Cu₂Sc₃AlO₈ in R3̄m, No. 166; DFT (PBEsol); magnetic moment per atom 0.14 μ_B/atom